Relaxed structures from a DFT study of interstitial Si near the interface of SiO2 on Si(001) (model 3)

They can include metastable forms and reference structures, such as a clean host or a free molecule. Learned potentials proposed many of the starting structures, and made any amorphous part.

A periodic cell (H12O138Si267, charge +2), relaxed in HSE06:
417
Lattice="10.8886 10.8886 0 -10.8886 10.8886 0 0.5359 0.1607 30.0152" pbc="T T T"
O -8.057 8.192 0.187
O 2.817 8.188 0.185
O -2.577 2.714 0.294
O -2.552 13.593 0.274
Si 1.663 7.098 0.632
Si -6.94 9.313 0.656
Si 3.934 9.306 0.664
Si 1.306 12.14 0.738
Si -9.601 12.154 0.711
Si -6.506 14.975 0.659
Si 4.417 15.004 0.658
Si 1.689 17.989 0.651
Si -3.426 7.371 0.799
Si -1.729 9.088 0.765
Si -3.623 12.446 0.78
Si 7.25 12.46 0.824
Si -3.428 18.258 0.809
Si -1.738 19.98 0.774
Si -1.465 3.779 0.88
Si -1.429 14.644 0.872
Si 2.819 5.408 1.871
Si 2.847 16.307 1.884
Si -2.572 5.519 2.011
Si -5.298 8.207 1.965
Si 0.096 8.203 1.996
Si 5.583 8.203 1.97
Si -8.058 10.919 1.984
Si 2.837 10.909 2.011
Si -2.553 16.396 1.992
Si 0.098 19.094 1.994
Si -2.573 10.84 2.102
Si 8.309 10.84 2.118
Si -5.213 13.639 2.062
Si 5.669 13.658 2.089
Si 0.058 2.608 2.179
Si 0.07 13.482 2.2
Si 1.487 4.084 3.327
Si -6.654 6.771 3.284
Si 4.221 6.759 3.275
Si -6.662 12.27 3.337
Si 1.503 14.972 3.331
Si -3.918 4.171 3.421
Si -1.17 6.791 3.394
Si -9.431 9.574 3.36
Si -4.037 9.572 3.412
Si 1.454 9.564 3.369
Si 6.843 9.568 3.422
Si 4.228 12.273 3.352
Si -3.912 15.046 3.4
Si -1.167 17.675 3.392
Si -1.251 12.147 3.531
Si 9.638 12.158 3.525
Si -8.031 8.16 4.643
Si 2.853 8.151 4.647
Si 0.165 5.431 4.74
Si -5.33 5.479 4.74
Si -2.604 8.174 4.691
Si -8.032 13.631 4.694
Si 2.86 13.63 4.709
Si 0.174 16.319 4.741
Si -5.33 16.358 4.726
Si -2.606 19.059 4.696
Si -2.595 2.743 4.758
Si 0.145 10.843 4.832
Si -10.742 10.855 4.823
Si -5.352 10.93 4.764
Si 5.537 10.934 4.778
Si -2.596 13.625 4.756
Si -1.213 4.085 6.09
Si -3.954 6.835 6.076
Si 1.515 6.815 6.064
Si -6.708 9.523 6.057
Si -1.262 9.495 6.113
Si 4.171 9.525 6.059
Si -9.39 12.278 6.088
Si -3.974 12.283 6.103
Si 1.501 12.268 6.09
Si 6.918 12.294 6.108
Si -6.684 14.99 6.071
Si -1.206 14.965 6.089
Si 4.212 14.993 6.08
Si -3.963 17.718 6.076
Si 1.527 17.707 6.062
Si -1.258 20.394 6.108
Si -2.592 5.455 7.415
Si 2.855 5.465 7.441
Si 0.123 8.143 7.431
Si -5.321 8.192 7.426
Si 5.554 8.197 7.427
Si -8.051 10.893 7.418
Si -2.607 10.899 7.444
Si 2.836 10.892 7.435
Si 8.288 10.916 7.444
Si -5.332 13.639 7.437
Si -2.591 16.336 7.409
Si 2.869 16.357 7.445
Si 0.135 19.043 7.421
Si 0.132 2.737 7.455
Si 0.138 13.608 7.457
Si 5.569 13.653 7.451
Si 1.488 4.105 8.796
Si -1.234 6.791 8.784
Si 4.204 6.838 8.802
Si 1.458 9.532 8.777
Si -3.978 9.55 8.797
Si 6.902 9.572 8.784
Si -6.7 12.267 8.756
Si -1.241 12.25 8.808
Si 4.198 12.28 8.761
Si 9.645 12.278 8.813
Si -3.954 14.99 8.777
Si 1.509 14.978 8.784
Si 6.947 15.007 8.798
Si -1.223 17.685 8.761
Si 4.233 17.719 8.807
Si 1.476 20.428 8.773
Si 2.851 2.733 10.13
Si 5.58 5.464 10.129
Si -2.605 8.157 10.116
Si 8.286 8.174 10.073
Si -5.362 10.927 10.118
Si 11.025 10.909 10.135
Si 5.541 10.96 10.132
Si -2.616 13.621 10.149
Si 2.874 13.63 10.15
Si 0.14 16.329 10.115
Si 2.854 19.094 10.139
Si 0.119 5.448 10.156
Si 2.818 8.201 10.155
Si 0.118 10.878 10.158
Si 8.287 13.655 10.182
Si 5.603 16.361 10.169
Si 9.624 9.537 11.42
Si 1.514 1.37 11.497
Si -1.213 4.105 11.549
Si 4.211 4.103 11.473
Si -3.928 6.829 11.535
Si 1.463 6.816 11.51
Si 6.942 6.839 11.458
Si -1.269 9.502 11.484
Si -6.705 9.6 11.507
Si 4.16 9.626 11.473
Si 1.514 12.247 11.476
Si -4.038 12.284 11.485
Si 6.856 12.334 11.518
Si -1.221 14.984 11.47
Si 4.249 14.988 11.516
Si 1.519 17.676 11.455
Si 5.549 8.249 12.726
Si 8.228 10.898 12.732
Si 0.111 19.038 12.719
Si 2.864 5.452 12.829
Si -5.326 8.236 12.812
Si -2.722 10.839 12.758
Si 0.148 13.601 12.785
Si -2.58 16.357 12.81
Si 0.181 2.718 12.856
Si -2.565 5.472 12.923
Si 0.072 8.144 12.873
Si -8.041 10.945 12.93
Si 2.841 10.953 12.93
Si -5.38 13.645 12.893
Si 2.91 16.363 12.851
Si 5.54 13.684 12.999
Si -1.316 12.198 13.966
Si 9.605 12.208 14.05
Si 4.204 6.932 14.079
Si 6.85 9.601 14.11
Si 1.556 14.934 14.133
Si -1.208 17.733 14.135
Si 1.437 20.34 14.1
Si 1.573 4.066 14.229
Si 1.437 9.521 14.176
Si -3.967 15.039 14.168
Si 4.267 17.784 14.197
Si -1.227 6.811 14.339
Si -4.017 9.542 14.25
Si 6.97 15.058 14.335
Si -6.696 12.321 14.368
Si 4.149 12.324 14.396
Si 5.687 5.732 15.417
Si 8.289 8.271 15.38
Si -0.062 10.84 15.384
Si 10.896 10.757 15.372
Si -2.574 13.581 15.371
Si 0.228 16.361 15.398
Si 2.818 8.181 15.51
Si 8.396 13.572 15.51
Si 2.822 19.102 15.515
Si 0.223 5.397 15.588
Si -5.14 5.756 15.642
Si -2.655 8.204 15.645
Si 5.594 10.92 15.621
Si -5.316 10.934 15.676
Si 3.056 2.985 15.784
Si 2.939 13.898 15.765
O 1.064 0.881 16.103
O 0.772 12.062 16.103
Si -0.989 14.787 16.608
Si -0.768 3.648 16.776
Si 4.25 4.683 16.832
Si 9.359 9.733 16.817
Si 4.19 15.516 16.848
Si 1.779 17.449 16.808
Si 1.796 6.571 16.887
Si 6.99 7.054 16.862
Si 4.156 9.526 16.853
Si -6.878 9.657 16.905
Si -1.514 9.782 16.885
Si 7.274 12.041 16.873
Si -3.607 12.096 16.875
Si 0.827 2.006 17.245
O 2.344 2.601 17.263
Si -4.001 7.124 17.252
Si 0.613 13.123 17.304
O 2.128 13.692 17.252
O 3.053 5.646 17.42
O 8.326 10.873 17.387
O -2.537 10.974 17.408
O 2.989 16.52 17.388
H -7.795 10.58 17.628
H 3.309 10.389 17.732
Si -2.382 16.338 17.682
H -1.186 4.031 18.137
O 4.98 14.878 18.12
O -5.676 15.108 18.106
O 0.936 17.948 18.139
O -1.075 19.696 18.135
O 1.057 7.215 18.187
O -0.903 9.016 18.2
O 6.739 12.881 18.164
O -3.993 13.047 18.185
Si 5.565 8.403 18.338
Si -5.513 8.531 18.392
O 0.324 1.204 18.56
O 0.116 12.308 18.592
Si 6.288 14.277 18.846
O -3.364 4.447 18.875
O -1.359 6.457 18.925
Si -0.296 7.69 18.925
Si -4.549 14.346 18.916
Si -0.31 18.536 18.913
O -1.446 17.158 19.046
Si -2.927 6.008 19.119
O -3.185 15.494 19.103
O 6.115 9.704 19.191
O -4.862 9.793 19.249
O 4.967 7.374 19.46
O -6.145 7.53 19.539
Si 0.084 1.178 20.151
Si -0.037 12.159 20.189
O 5.827 13.95 20.341
Si -2.063 16.117 20.262
O 0.116 8.138 20.423
O -4.974 14.075 20.416
O 0.065 18.923 20.41
O 9.394 12.036 20.546
O -1.612 12.118 20.603
H -1.106 15.091 20.637
O 0.784 2.498 20.722
O -3.185 6.278 20.71
Si 5.727 10.319 20.658
Si -5.229 10.389 20.713
O -10.177 10.656 20.689
O 0.643 10.773 20.671
O 4.716 11.577 20.685
O -6.153 11.716 20.656
O 0.647 13.48 20.782
O 3.259 13.715 21.01
O -7.544 13.873 21.034
Si 4.699 7.551 21.057
Si -6.335 7.679 21.148
Si 4.743 13.124 21.195
Si -6.106 13.218 21.244
O 7.079 10.862 21.321
O 3.179 7.133 21.382
Si 0.021 9.442 21.371
O -3.868 10.861 21.416
O 1.647 15.79 21.43
O -2.695 16.992 21.395
Si 0.027 20.252 21.379
O 1.631 4.906 21.467
O 5.025 9.088 21.457
O -6.035 9.236 21.518
O 3.041 18.118 21.505
Si 1.858 3.295 21.616
O 9.346 9.648 21.608
Si 8.625 11.099 21.633
Si 1.837 14.17 21.627
O -1.545 9.729 21.671
Si -2.323 11.14 21.702
O 5.698 6.572 21.861
O -5.338 6.747 21.996
Si -3.872 6.093 22.175
Si 2.411 6.049 22.309
Si 2.365 16.918 22.351
O -3.97 4.534 22.62
Si -3.862 16.925 22.559
O 5.248 13.308 22.72
O 0.786 9.19 22.758
O -5.598 13.288 22.769
O 0.763 19.944 22.762
O -3.947 15.367 22.947
O 1.651 2.74 23.108
O 3.548 5.26 23.149
O 8.778 11.748 23.086
O -2.186 11.861 23.127
O 1.599 13.668 23.132
O 3.517 16.112 23.136
O 1.44 6.76 23.367
O -3.106 6.899 23.351
O 1.334 17.513 23.436
Si 6.199 14.315 23.571
Si -4.761 14.231 23.784
O -3.432 17.867 23.771
H 1.923 3.248 23.878
Si 0.707 8.082 23.935
H 2.021 14.093 23.884
Si 0.612 18.86 23.956
O -0.941 18.523 24.168
O -0.812 7.707 24.257
O 7.24 13.401 24.391
Si 8.119 12.053 24.523
Si -2.797 12.02 24.608
O -3.76 13.319 24.636
Si 3.865 5.078 24.714
Si -2.248 7.161 24.704
O 5.314 15.111 24.666
Si 3.942 15.943 24.679
O -5.74 15.002 24.792
Si -2.297 18.113 24.911
O -3.649 10.69 24.965
O 7.226 10.769 24.98
O 2.583 4.301 25.325
O 1.41 8.644 25.254
O 2.728 15.077 25.321
O 1.239 19.428 25.307
O 4.15 6.515 25.366
O 4.112 17.389 25.352
O -2.095 5.757 25.506
O 9.34 12.321 25.537
O -1.555 12.292 25.594
O -2.909 8.276 25.688
O -2.101 16.696 25.662
O -5.428 8.766 25.77
O 5.554 8.756 25.774
H -8.135 10.51 25.768
O 8.117 8.427 25.878
H 2.882 10.595 25.891
Si -3.975 9.464 25.977
Si 6.951 9.554 26.025
O 0.754 2.667 26.223
O 0.763 13.561 26.191
Si 2.192 9.423 26.439
Si 2.088 20.262 26.413
Si -6.348 7.611 26.452
Si 4.612 7.62 26.461
Si 2.038 14.441 26.64
Si -0.738 2.211 26.689
Si 2.015 3.57 26.657
Si -0.707 13.09 26.709
O -1.542 3.58 27.032
Si -1.899 5.166 27.003
O -7.681 8.342 27.007
O 3.296 8.369 27.03
O -1.504 14.461 27.074
Si -1.877 16.038 27.124
O -7.708 13.534 27.272
O 3.134 13.502 27.349
O 5.31 15.033 27.445
O -3.948 10.131 27.46
O 6.931 10.207 27.5
O -5.515 15.012 27.473
O -5.522 6.813 27.599
O 5.439 6.8 27.593
O 1.137 9.918 27.565
O 1.644 15.656 27.612
O 1.084 20.819 27.552
O 1.641 4.736 27.69
O -0.684 6.003 27.698
O -3.28 5.387 27.803
O -5.507 12.305 27.768
O 5.37 12.339 27.79
O -0.676 16.891 27.811
O -0.484 12.035 27.916
O 10.334 12.034 27.898
O -3.244 16.225 27.945
Si -6.289 13.694 28.025
Si 4.572 13.715 28.046
Si 6.036 16.323 28.13
Si -4.832 16.308 28.177
Si -4.719 11.093 28.516
Si 0.575 5.524 28.605
Si 0.183 10.715 28.6
Si 11.021 10.73 28.589
Si 6.137 11.134 28.557
Si 0.629 16.386 28.629
O -0.931 9.698 29.2
O 9.925 9.705 29.208
O 1.376 6.729 29.319
O -5.771 10.179 29.336
O 5.083 10.198 29.348
O 1.435 17.583 29.338
H -3.17 7.28 29.384
H -3.185 18.192 29.393
O -3.653 11.805 29.49
O 7.19 11.829 29.547
O -6.501 14 29.602
O 4.39 14.031 29.622
H 2.351 2.351 29.721
O -0.01 4.478 29.669
O 0.088 15.3 29.682
O 5.816 16.216 29.736
H 2.374 13.229 29.756
O -5.126 16.227 29.769
O -9.925 11.198 29.888
O 0.999 11.173 29.912

A periodic cell (H12O138Si267, charge +1, net moment 1 μB), relaxed in HSE06:
417
Lattice="10.8886 10.8886 0 -10.8886 10.8886 0 0.5359 0.1607 30.0152" pbc="T T T"
O -8.053 8.19 0.187
O 2.818 8.187 0.181
O -2.578 2.71 0.293
O -2.55 13.591 0.272
Si 1.663 7.096 0.628
Si -6.5 14.976 0.648
Si -6.937 9.312 0.656
Si 3.935 9.304 0.66
Si -9.601 12.148 0.708
Si 1.302 12.144 0.738
Si 4.417 14.996 0.655
Si 1.693 17.985 0.651
Si -3.425 7.368 0.798
Si -1.729 9.086 0.761
Si -3.623 12.444 0.776
Si 7.25 12.452 0.819
Si -3.428 18.255 0.809
Si -1.737 19.973 0.774
Si -1.469 3.776 0.885
Si -1.43 14.644 0.871
Si 2.824 5.406 1.865
Si 2.85 16.302 1.883
Si -2.576 5.516 2.014
Si -5.297 8.205 1.966
Si 0.096 8.2 1.993
Si 5.583 8.201 1.969
Si -8.058 10.916 1.983
Si 2.836 10.907 2.006
Si -2.554 16.393 1.992
Si 0.1 19.088 1.992
Si -2.572 10.838 2.1
Si 8.31 10.835 2.116
Si -5.215 13.636 2.056
Si 5.669 13.65 2.086
Si 0.06 2.605 2.176
Si 0.07 13.485 2.202
Si 1.49 4.082 3.323
Si -6.654 6.767 3.283
Si 4.221 6.757 3.273
Si -6.662 12.268 3.335
Si 1.503 14.972 3.333
Si -3.922 4.165 3.421
Si -1.171 6.788 3.393
Si -9.431 9.569 3.359
Si -4.036 9.57 3.411
Si 1.454 9.561 3.366
Si 6.844 9.566 3.422
Si 4.226 12.269 3.351
Si -3.915 15.042 3.397
Si -1.168 17.672 3.392
Si -1.251 12.146 3.53
Si 9.64 12.154 3.522
Si 2.853 8.149 4.645
Si -8.032 8.156 4.643
Si 0.167 5.428 4.737
Si -5.332 5.475 4.74
Si -2.604 8.172 4.692
Si -8.031 13.629 4.693
Si 2.86 13.627 4.708
Si 0.172 16.317 4.743
Si -5.33 16.355 4.725
Si -2.606 19.056 4.696
Si -2.596 2.738 4.755
Si 0.145 10.841 4.829
Si -5.352 10.929 4.763
Si 5.537 10.931 4.776
Si -2.598 13.622 4.755
Si 0.146 21.739 4.822
Si -1.212 4.08 6.086
Si -3.957 6.832 6.073
Si 1.516 6.812 6.063
Si -6.709 9.521 6.055
Si -1.261 9.494 6.113
Si 4.171 9.521 6.059
Si -9.39 12.275 6.086
Si -3.975 12.281 6.104
Si 1.5 12.266 6.091
Si 6.917 12.29 6.108
Si -6.684 14.988 6.072
Si -1.208 14.962 6.09
Si 4.209 14.99 6.081
Si -3.963 17.715 6.077
Si 1.525 17.706 6.064
Si -1.259 20.391 6.109
Si -2.594 5.45 7.408
Si 2.856 5.463 7.442
Si 0.125 8.142 7.43
Si -5.324 8.19 7.425
Si 5.554 8.194 7.429
Si -8.052 10.89 7.418
Si -2.607 10.899 7.444
Si 2.835 10.889 7.434
Si 8.286 10.912 7.445
Si -5.332 13.638 7.439
Si -2.592 16.333 7.412
Si 2.866 16.355 7.447
Si 0.133 19.04 7.424
Si 0.132 2.733 7.454
Si 0.136 13.607 7.459
Si 5.567 13.649 7.451
Si 1.488 4.101 8.795
Si -1.238 6.786 8.773
Si 4.204 6.835 8.805
Si 1.46 9.53 8.779
Si -3.981 9.55 8.795
Si 6.901 9.568 8.787
Si -1.243 12.25 8.811
Si -6.702 12.265 8.756
Si 4.196 12.275 8.762
Si 9.644 12.274 8.814
Si -3.954 14.989 8.782
Si 1.505 14.976 8.788
Si 6.946 15.005 8.795
Si -1.226 17.682 8.767
Si 4.23 17.718 8.807
Si 1.474 20.425 8.775
Si 2.853 2.731 10.132
Si 0.113 5.445 10.146
Si 5.581 5.463 10.135
Si -2.606 8.151 10.105
Si 8.283 8.171 10.08
Si -5.363 10.929 10.12
Si 11.023 10.904 10.139
Si 5.538 10.955 10.135
Si 0.136 16.326 10.123
Si 2.851 19.091 10.142
Si 2.82 8.2 10.157
Si 0.118 10.877 10.159
Si -2.615 13.622 10.155
Si 2.871 13.626 10.15
Si 8.284 13.652 10.179
Si 5.601 16.358 10.165
Si 9.624 9.531 11.427
Si 1.513 1.369 11.496
Si -1.217 4.105 11.545
Si 4.214 4.1 11.478
Si -3.931 6.83 11.529
Si 1.456 6.811 11.498
Si 6.942 6.836 11.47
Si -1.272 9.494 11.473
Si -6.708 9.601 11.508
Si 4.165 9.619 11.484
Si 1.51 12.248 11.48
Si -4.039 12.286 11.49
Si 6.856 12.331 11.517
Si -1.224 14.983 11.485
Si 4.247 14.986 11.513
Si 1.516 17.675 11.462
Si 5.55 8.24 12.747
Si -2.722 10.826 12.746
Si 8.223 10.893 12.732
Si 0.106 19.031 12.733
Si 2.85 5.45 12.817
Si -5.327 8.235 12.809
Si 0.145 13.597 12.798
Si -2.582 16.359 12.827
Si 0.174 2.717 12.853
Si -2.57 5.473 12.918
Si 0.068 8.139 12.863
Si -8.043 10.946 12.931
Si 2.839 10.951 12.931
Si -5.369 13.655 12.906
Si 2.908 16.355 12.852
Si 5.539 13.681 12.994
Si -1.328 12.184 13.961
Si 9.603 12.204 14.045
Si 4.183 6.915 14.077
Si 6.868 9.589 14.126
Si 1.55 14.939 14.146
Si 1.435 20.343 14.103
Si 1.565 4.068 14.222
Si -4.022 9.546 14.246
Si 1.428 9.515 14.17
Si -3.965 15.051 14.202
Si -1.205 17.727 14.16
Si 4.266 17.782 14.19
Si -1.233 6.813 14.334
Si 6.966 15.059 14.33
Si -6.696 12.325 14.365
Si 4.153 12.322 14.393
Si 5.671 5.759 15.443
Si 8.31 8.278 15.416
Si -0.065 10.835 15.379
Si 10.891 10.761 15.377
Si -2.545 13.582 15.381
Si 0.23 16.355 15.428
Si 2.811 8.183 15.502
Si 8.392 13.572 15.501
Si 2.821 19.095 15.507
Si 0.215 5.399 15.583
Si -5.145 5.756 15.64
Si -2.656 8.211 15.64
Si 5.595 10.914 15.617
Si -5.312 10.944 15.675
Si 3.056 2.997 15.774
Si 2.946 13.893 15.764
O 1.064 0.897 16.09
O 0.796 12.04 16.089
Si -0.953 14.77 16.632
Si -0.773 3.648 16.77
Si 4.144 9.531 16.848
Si 1.771 17.469 16.831
Si 4.239 4.684 16.855
Si 1.784 6.58 16.88
Si 6.989 7.077 16.87
Si -6.877 9.656 16.89
Si 9.385 9.746 16.857
Si -1.522 9.793 16.887
Si 7.271 12.043 16.868
Si -3.614 12.117 16.889
Si 4.182 15.522 16.851
Si 0.83 2.011 17.241
Si -4.002 7.129 17.244
O 2.344 2.612 17.253
Si 0.628 13.101 17.293
O 2.15 13.661 17.251
O 3.029 5.648 17.417
O 8.334 10.895 17.385
O -2.548 10.98 17.41
Si -2.827 15.945 17.372
O 2.987 16.526 17.389
H -7.797 10.577 17.612
H 3.286 10.409 17.7
H -1.197 4.033 18.128
O 4.975 14.889 18.125
O 0.972 18.029 18.137
O 1.045 7.231 18.179
O -0.92 9.022 18.205
O 6.73 12.89 18.153
O -4.043 13.025 18.211
O -5.783 15.062 18.169
O -1.002 19.793 18.18
Si 5.563 8.414 18.323
Si -5.514 8.537 18.385
O 0.344 1.211 18.563
O 0.136 12.272 18.577
Si 6.284 14.282 18.842
O -3.368 4.452 18.87
O -1.363 6.458 18.918
Si -0.306 7.696 18.923
Si -4.581 14.35 18.936
Si -0.274 18.587 18.968
Si -2.929 6.012 19.114
O -3.259 15.509 19.086
O 6.116 9.719 19.17
O -4.873 9.804 19.24
O -1.344 17.354 19.219
O 4.962 7.396 19.455
O -6.125 7.528 19.536
Si -2.012 16.197 20.127
Si 0.101 1.265 20.155
Si -0.028 12.153 20.175
O 5.834 13.954 20.341
O 0.098 8.136 20.427
O -4.995 14.056 20.44
H -1.119 15.086 20.41
O 0.275 19.1 20.39
O 9.41 12.096 20.542
Si 5.766 10.322 20.647
O -1.602 12.119 20.591
O 0.75 2.642 20.65
O -3.177 6.276 20.71
Si -5.236 10.398 20.706
O 0.642 10.765 20.672
O 4.743 11.572 20.698
O -6.187 11.705 20.667
O -10.102 10.825 20.801
O 0.673 13.465 20.761
O 3.274 13.708 21.022
Si 4.745 7.56 21.059
Si -6.32 7.677 21.143
O -7.568 13.874 21.053
Si 4.758 13.12 21.198
O 7.128 10.868 21.285
Si -6.131 13.209 21.255
O 1.665 4.983 21.436
O 3.217 7.192 21.418
Si 0.007 9.443 21.371
O -3.873 10.884 21.396
O 1.664 15.788 21.412
O -2.675 16.863 21.4
Si 0.131 20.358 21.399
O 5.101 9.087 21.469
O -6.014 9.23 21.52
O 3.057 18.122 21.498
Si 1.836 3.367 21.587
O 9.431 9.706 21.599
Si 8.665 11.128 21.617
Si 1.842 14.17 21.614
O -1.557 9.738 21.675
Si -2.328 11.156 21.689
O 5.723 6.546 21.834
O -5.33 6.74 21.997
Si -3.862 6.091 22.174
Si 2.444 6.093 22.314
Si 2.36 16.927 22.332
Si -3.839 16.869 22.529
O -3.955 4.534 22.627
O 5.266 13.306 22.724
O 0.769 9.194 22.761
O -5.639 13.255 22.789
O 0.813 20.023 22.812
O -3.998 15.34 22.994
O 1.554 2.82 23.072
O 8.773 11.775 23.079
O -2.202 11.877 23.117
O 1.591 13.679 23.122
O 3.504 16.128 23.139
O 3.56 5.269 23.15
O 1.471 6.782 23.388
O -3.097 6.899 23.352
O 1.317 17.536 23.396
Si 6.206 14.319 23.576
O -3.415 17.835 23.736
Si -4.804 14.198 23.805
H 1.844 3.304 23.85
Si 0.711 8.093 23.941
H 2.012 14.112 23.87
Si 0.62 18.886 23.945
O -0.94 18.567 24.143
O -0.801 7.691 24.27
O 7.24 13.409 24.413
Si 8.116 12.056 24.518
Si -2.806 12.015 24.602
Si 3.85 5.07 24.717
Si -2.242 7.15 24.706
O -3.8 13.286 24.66
O 5.311 15.12 24.66
Si 3.937 15.949 24.674
O -5.797 14.946 24.822
Si -2.29 18.113 24.87
O -3.629 10.665 24.957
O 7.222 10.769 24.969
O 2.54 4.329 25.319
O 1.401 8.674 25.259
O 2.728 15.078 25.321
O 1.245 19.381 25.331
O 4.156 6.5 25.377
O 4.106 17.388 25.362
O -2.095 5.741 25.504
O 9.337 12.31 25.539
O -1.56 12.298 25.584
O -2.063 16.707 25.641
O -2.901 8.258 25.701
O 8.103 8.415 25.849
O -5.419 8.756 25.769
O 5.543 8.757 25.771
H -8.15 10.493 25.753
H 2.899 10.601 25.91
Si -3.965 9.452 25.976
Si 6.948 9.548 26.007
O 0.755 2.654 26.227
O 0.766 13.556 26.189
Si 2.197 9.431 26.446
Si 2.088 20.246 26.414
Si -6.343 7.608 26.456
Si 4.61 7.615 26.461
Si 2.01 3.57 26.649
Si 2.042 14.435 26.636
Si -0.739 2.199 26.688
Si -0.711 13.093 26.698
O -1.539 3.57 27.036
Si -1.897 5.155 27.001
O -7.666 8.349 27.021
O 3.292 8.362 27.029
O -1.499 14.469 27.064
Si -1.862 16.051 27.104
O -7.692 13.546 27.243
O 3.14 13.494 27.34
O 5.317 15.026 27.443
O -3.946 10.128 27.456
O 6.934 10.199 27.486
O -5.489 15.011 27.473
O -5.515 6.808 27.602
O 5.437 6.804 27.6
O 1.147 9.928 27.576
O 1.652 15.643 27.619
O 1.089 20.812 27.555
O 1.641 4.717 27.706
O -0.679 5.996 27.692
O -3.274 5.38 27.806
O -5.507 12.303 27.767
O 5.375 12.332 27.787
O -0.662 16.893 27.806
O -0.492 12.036 27.908
O 10.332 12.024 27.9
O -3.232 16.248 27.921
Si -6.281 13.7 28.011
Si 4.576 13.708 28.041
Si 6.041 16.316 28.129
Si -4.816 16.314 28.172
Si -4.717 11.091 28.511
Si 6.145 11.124 28.548
Si 0.575 5.519 28.607
Si 0.178 10.722 28.599
Si 11.022 10.72 28.589
Si 0.635 16.382 28.627
O -0.933 9.698 29.196
O 9.926 9.696 29.207
O 1.377 6.726 29.315
O -5.766 10.177 29.336
O 5.09 10.191 29.342
O 1.444 17.578 29.336
H -3.172 7.275 29.384
H -3.183 18.191 29.392
O -3.65 11.804 29.485
O 7.197 11.819 29.54
O -6.507 14.01 29.588
O 4.39 14.024 29.617
H 2.354 2.338 29.712
O -0.018 4.485 29.677
O 0.088 15.302 29.683
O 5.819 16.207 29.735
H 2.372 13.229 29.753
O -5.104 16.223 29.765
O -9.927 11.19 29.89
O 0.981 11.185 29.917
